DFT results

Zn2ZrO4 [Fd-3m] / DFT-PBEsol / computed min. direct gap: 2.824 eV
LaAlCO [R3̄m, no. 166] / SevenNet-l3i5+D3(BJ) (machine-learned potential) / average volume per atom: 15.0 Å^3/atom
ordered Sn₀.₃Si₀.₇ [I4̄m2, no. 119], at 1 GPa / DFT-PBEsol / lowest q = 0 optical phonon frequency ν_opt (minus sign if imaginary): 26.54 cm-1
CuScS₂ [I4̄2d, no. 122] / DFT (r2SCAN) (remark: without LO-TO splitting) / top zone-centre optical mode: 364 cm-1
MnAgZnIn [P4mm], -1.5% uniaxial strain along [110] / DFT-PBEsol (remark: doubtful: it relaxed to a cell whose proportions differ from the given one's by over 8%) / lowest q = 0 optical phonon frequency ν_opt (minus sign if imaginary): 74.32 cm-1
SrCaRh₃Mg [R3m, no. 160] / BEEF-vdW / ΔE_mix vs. R3̄m Ca₂Rh₃Mg and R3̄m Sr₂Rh₃Mg: 7.398 meV per atom
D022 NbGa₃ / DFT (r2SCAN) / bulk resistivity × MFP, c direction: 42.94 10⁻¹⁶ Ω m²
Nb₃Se₂ [R3̄m, no. 166] / PET-OMat-S (machine-learned potential) / formation energy: -0.19 eV/atom
Ba4Zn3CdSn4 [Imm2] / MACE-MPA-0 (machine-learned potential) (remark: doubtful: the cell and its end members may not have kept one structure) / ΔE_mix vs. P63/mmc BaZnSn and P63/mmc BaCdSn: 4.916 meV per atom
TiNiGe [P6̄2m, no. 189] / r2SCAN+rVV10 / density of electronic states g(E) within roughly 0.2 eV on either side of the Fermi level: 0.586 states/eV per atom
ordered Si₀.₅Ge₀.₅ [Amm2, no. 38] / hybrid DFT (HSE06) / average volume per atom: 21.4 Å^3/atom
Sn₂GeSTe₂ [P3m1, no. 156] / PET-MAD-S 1.6 (machine-learned potential) / single-crystal elastic constant C44: 25.51 GPa / Voigt-Reuss-Hill Poisson ratio ν_VRH: 0.234 / speed of sound (longitudinal, polycrystalline): 3.011 km s⁻¹ / polycrystalline shear wave velocity: 1.774 km s⁻¹ / Debye temperature from elastic wave velocities: 190.5 K
WRuNi₂ [I4̄m2, no. 119] / DFT (LDA) / average volume per atom: 12.1 Å^3/atom
KNaZn2As2 [P-3m1], on the lattice of KNaZn2P2 / WC / computed min. direct gap: 0.650 eV
Ge₃C [P4̄m2, no. 115] / optPBE-vdW / bulk modulus B0: 86 GPa
Ge₃Bi₂SeTe₅ [R3m, no. 160] / r2SCAN+rVV10 / lowest q = 0 optical phonon frequency ν_opt (minus sign if imaginary): 25.40 cm-1
Cs₂PoI₆ [I4/m, no. 87] / r2SCAN+D3(BJ)-ATM / mean high-frequency relative permittivity: 4.472 / mean long-wavelength refractive index: 2.115 / birefringence (ne − no): -0.007
ordered CdS₀.₂Se₀.₆Te₀.₂ [R3m, no. 160] / Stillinger-Weber (force field) / average volume per atom: 28.2 Å^3/atom
MgAg2SiS4 [I-42m] / RS-DDH+SOC / computed bandgap: 2.90 eV
Cu₃Zn₅ [Cmmm, no. 65], on the lattice of Pt3Zn5 / DFT-PBEsol / intrinsic resistivity at 300 K: 5.6 μΩ cm
CMo₂ [P3̄m1, no. 164] / N12-SX / density of electronic states g(E) within roughly 0.2 eV on either side of the Fermi level: 0.374 states/eV per atom / Fermi-surface average of vF: 8.047 10⁵ m/s
ordered Hg₀.₂Zn₀.₈S₀.₈Se₀.₂ [R3m, no. 160] / DFT-PBEsol (remark: without LO-TO splitting) / top zone-centre optical mode: 332 cm-1
LiRhF4 [Cmmm] / Hartree-Fock+SOC / average volume per atom: 11.6 Å^3/atom
YHfCu [P4/nmm, no. 129] / DFT (r2SCAN) / formation energy: -0.11 eV/atom